Calculated properties

We ran SevenNet-l3i5 (machine-learned potential) on BaWF6 in Fm-3m (uniaxial [001] strain of +1%) and found that its ΔE vs. the undeformed cell is 0.794 meV atom⁻¹ and its uniaxial stress (+ tensile, − compressive) is 0.974 GPa. We ran vdW-DF-cx on ordered In0.5Ga0.5S0.5Se0.5 in R3m ((0001) biaxial strain, ε = -1%) and found that its ΔE vs. the undeformed cell is 1.369 meV atom⁻¹ and its mean in-plane stress σ_∥ (positive = tensile) is -0.958 GPa. When Al6P3AsSb2 in P3m1 (-0.5% uniaxial strain along [0001]) is calculated with r2SCAN, the ΔE vs. the undeformed cell is 0.265 meV atom⁻¹ and the uniaxial stress (+ tensile, − compressive) is -0.724 GPa. We ran LDA on RbK2H2F in I4/mmm ((001) biaxial strain, ε = +0.75%) and found that its ΔE vs. the undeformed cell is 0.435 meV atom⁻¹ and its mean in-plane stress σ_∥ (positive = tensile) is 0.457 GPa.